r²SCAN run on tetragonal Mg₈CrPd₄₀Sb₇ (I4/mmm, no. 139) finished: maximum local magnetic moment = 3.16 μB, volume magnetization μ_0M = 0.00 T, absolute DOS spin polarization at E_F = 0.00 %, energy change from FM to the most stable non-FM ordering = -8 meV per magnetic atom
r²SCAN run on BiTaO4 (P-1), (010) surface finished: IP = 5.81 eV
r²SCAN run on Sc5GeS5 (C2/m), neutral S vacancy, S-rich finished: defect formation enthalpy ΔH_f = 4.49 eV
HSE run on Bi2Ge2Se5 (P-3m1) finished: theoretical smallest direct gap = 0.79 eV